DFT results

rutile titania, Ni atom occupying a Ti lattice site, charge +2, spin 1, about Cs symmetry, nucleus: O with 1 Ni at 1.87 Å and 2 Ti at 1.93 to 2.10 Å, 2.6 Å from the atom with the most spin / PBEsol on HSE06 geometries (remark: a lower, rearranged state exists; the ground state is unsure; not a gapped ground state in this method) / isotropic ¹⁷O hyperfine constant A_iso: -2.54 MHz / anisotropic ¹⁷O hyperfine coupling constant b (A∥ = a + 2b): 1.96 MHz / ¹⁷O quadrupole coupling constant: -7.12 MHz / spin-up minus spin-down electron count in the atom's Voronoi cell: 0.035 electrons
pristine Ta(110), Si atom (bonded to N and 3 C; one of 2 alike) of intact adsorbed SiMe3(NHSiMe3), coverage 0.81 per nm² / r²SCAN ΔSCF on r²SCAN+rVV10 geometries (remark: its lab check passed, but had no case like this) / Si 2p3/2 BE (vs. EF, one-point calibration to experiment): 101.42 eV